Simulation summary

Hf5C4N (R-3m, No. 166) was studied in DFT (r2SCAN), where its mass per unit volume equals 12.84 g/cm3, its mean nearest-neighbour distance equals 2.283 angstrom, its cell length a equals 3.270 angstrom, its c lattice constant equals 39.97 angstrom and its average Hf-site bond length (6 nearest neighbors) equals 2.312 angstrom. RhTi4Al5 (P4/mmm, No. 123) was studied in DFT (r2SCAN), where its mass per unit volume equals 4.573 g/cm3, its mean nearest-neighbour distance equals 2.753 angstrom, its cell length a equals 2.853 angstrom, its c lattice constant equals 19.15 angstrom and its average Rh-site bond length (12 nearest neighbors) equals 2.651 angstrom. Within r2SCAN+rVV10, Sn4Hg4Te3Se5 (Cmm2, No. 35) is found to have a mass per unit volume of 6.981 g/cm3, a mean nearest-neighbour distance of 2.777 angstrom, a cell length a of 8.836 angstrom, a lattice constant b of 9.109 angstrom, a c lattice constant of 12.14 angstrom and an average Hg-site bond length (8 nearest neighbors) of 3.002 angstrom. ScSF (P63/mmc, No. 194) was studied in DFT (PBEsol), where its mass per unit volume equals 3.751 g/cm3, its mean nearest-neighbour distance equals 2.342 angstrom, its cell length a equals 3.664 angstrom, its c lattice constant equals 7.313 angstrom and its average Sc-site bond length (3 nearest neighbors) equals 2.115 angstrom. Within DFT (r2SCAN), Lu2TaN3O (Immm) is found to have a mass per unit volume of 10.62 g/cm3, a mean nearest-neighbour distance of 2.035 angstrom, a cell length a of 3.853 angstrom, a lattice constant b of 3.965 angstrom, a c lattice constant of 12.05 angstrom and a Lu-site bond distance averaged over the first neighbor shell of 2.122 angstrom. NbSn2Se6 (C2/m, No. 12) was studied in r2SCAN+D3(BJ), where its mass per unit volume equals 5.851 g/cm3, its mean nearest-neighbour distance equals 2.639 angstrom, its cell length a equals 13.92 angstrom, its lattice constant b equals 3.700 angstrom, its c lattice constant equals 9.111 angstrom and its β (conventional cell) equals 103.4 deg. Experimentally, unstrained BiTe (tsumoite, hexagonal, P-3m1) has a density of 8.16 g/cm³. Within DFT (r2SCAN), BiTe (Fm-3m, No. 225) (+1.5% (001) biaxial strain) is found to have a mass per unit volume of 8.057 g/cm3, a mean nearest-neighbour distance of 3.219 angstrom, a smallest first-neighbour distance of tellurium of 3.219 angstrom, a longest Te bond length in the first coordination shell of 3.283 angstrom and a relative change in the (001) interplanar spacing of -0.489 %. Nb3S4Se2 (P3m1, No. 156) was studied in r2SCAN+D3(BJ), where its mass per unit volume equals 5.005 g/cm3, its mean nearest-neighbour distance equals 2.513 angstrom, its cell length a equals 3.371 angstrom and its average Nb-site bond length (6 nearest neighbors) equals 2.513 angstrom. zinc-blende SiGe (F-43m) (+2% uniaxial strain along [001]) was studied in hybrid DFT (HSE06), where its mass per unit volume equals 3.880 g/cm3, its mean nearest-neighbour distance equals 2.410 angstrom, its smallest first-neighbour distance of germanium equals 2.410 angstrom, its longest Ge bond length in the first coordination shell equals 2.410 angstrom and its average transverse strain equals -0.482 %. Within DFT (r2SCAN), WRh2Ga (I4/mmm, No. 139) is found to have a mass per unit volume of 13.36 g/cm3, a mean nearest-neighbour distance of 2.708 angstrom, a cell length a of 3.893 angstrom, a c lattice constant of 7.532 angstrom and an average W-site bond length (12 nearest neighbors) of 2.723 angstrom. CuCrCl3Br (P1) was studied in DFT (PBEsol) (remark: not the ground state), where its mass per unit volume equals 3.367 g/cm3, its mean nearest-neighbour distance equals 2.241 angstrom, its cell length a equals 5.046 angstrom, its lattice constant b equals 5.740 angstrom, its c lattice constant equals 6.153 angstrom and its average Cr-site bond length (4 nearest neighbors) equals 2.252 angstrom. Within r2SCAN+D3(BJ), Ti3SSe3Te2 (P3m1, No. 156) is found to have a mass per unit volume of 5.329 g/cm3, a mean nearest-neighbour distance of 2.564 angstrom, a cell length a of 3.580 angstrom, a c lattice constant of 18.75 angstrom and an average Ti-site bond length (6 nearest neighbors) of 2.600 angstrom. Within DFT (PBEsol), Nb3WCo8Al4 (Pm-3m) is found to have a mass per unit volume of 8.539 g/cm3, a mean nearest-neighbour distance of 2.526 angstrom, a cell length a of 5.873 angstrom and an average W-site bond length (8 nearest neighbors) of 2.509 angstrom. Within DFT (PBEsol), NbCo4Ga3 (I4/mmm, No. 139) is found to have a mass per unit volume of 9.219 g/cm3, a mean nearest-neighbour distance of 2.494 angstrom, a cell length a of 4.087 angstrom, a c lattice constant of 11.60 angstrom and an average Nb-site bond length (8 nearest neighbors) of 2.528 angstrom. HfTi3Sn2 (P-3m1, No. 164) (ordered, space group P-3m1, 43% unlike pairs) was studied in DFT (r2SCAN), where its mass per unit volume equals 8.099 g/cm3, its mean nearest-neighbour distance equals 2.796 angstrom, its cell length a equals 4.825 angstrom and its c lattice constant equals 11.38 angstrom. Bi6S2Te7 (C2/m, No. 12) was studied in r2SCAN+D3(BJ), where its mass per unit volume equals 7.369 g/cm3, its mean nearest-neighbour distance equals 2.961 angstrom, its cell length a equals 20.88 angstrom, its lattice constant b equals 4.314 angstrom, its c lattice constant equals 14.26 angstrom and its β (conventional cell) equals 129.1 deg. InSc4N5 (R-3m, No. 166) was studied in DFT (r2SCAN), where its mass per unit volume equals 5.170 g/cm3, its mean nearest-neighbour distance equals 2.261 angstrom, its cell length a equals 3.219 angstrom, its c lattice constant equals 39.15 angstrom and its average In-site bond length (6 nearest neighbors) equals 2.311 angstrom. VMoNi12In2 (I4/mmm, No. 139) was studied in DFT (r2SCAN), where its mass per unit volume equals 9.409 g/cm3, its mean nearest-neighbour distance equals 2.491 angstrom, its cell length a equals 5.136 angstrom, its c lattice constant equals 14.46 angstrom and its average Mo-site bond length (12 nearest neighbors) equals 2.518 angstrom. Hf2Pb (I4/mcm, No. 140) was studied in DFT (r2SCAN), where its mass per unit volume equals 13.64 g/cm3, its mean nearest-neighbour distance equals 2.880 angstrom, its cell length a equals 6.919 angstrom, its c lattice constant equals 5.740 angstrom and its average Pb-site bond length (10 nearest neighbors) equals 2.981 angstrom. Zr3TiS (Pm-3m, No. 221) was studied in DFT (r2SCAN), where its mass per unit volume equals 5.278 g/cm3, its mean nearest-neighbour distance equals 2.604 angstrom, its cell length a equals 4.809 angstrom and its average S-site bond length (6 nearest neighbors) equals 2.405 angstrom. Mn5Fe2Pd7 (P4/mmm, No. 123) was studied in DFT (PBEsol) (remark: not the ground state), where its mass per unit volume equals 9.474 g/cm3, its mean nearest-neighbour distance equals 2.631 angstrom, its cell length a equals 3.151 angstrom, its c lattice constant equals 19.98 angstrom and its Pd-site bond distance averaged over the first neighbor shell equals 2.806 angstrom. Hf4Fe3Rh (P4/mmm, No. 123) was studied in DFT (PBEsol), where its mass per unit volume equals 13.26 g/cm3, its mean nearest-neighbour distance equals 2.693 angstrom, its cell length a equals 3.130 angstrom, its c lattice constant equals 12.58 angstrom and its average Rh-site bond length (14 nearest neighbors) equals 2.934 angstrom. Within DFT (r2SCAN), Rh7Al (Fm-3m, No. 225) (-0.75% (001) biaxial strain) is found to have a mass per unit volume of 11.41 g/cm3, a mean nearest-neighbour distance of 2.665 angstrom, a smallest first-neighbour distance of rhodium of 2.665 angstrom, a longest Rh bond length in the first coordination shell of 2.685 angstrom and a relative change in the (001) interplanar spacing of 0.740 %. Within DFT (PBEsol), Au4AlGa3Te8 (P1, No. 1) is found to have a mass per unit volume of 7.191 g/cm3, a mean nearest-neighbour distance of 2.611 angstrom, a cell length a of 7.442 angstrom, a lattice constant b of 8.074 angstrom, a c lattice constant of 8.610 angstrom and an average Au-site bond length (5 nearest neighbors) of 3.081 angstrom.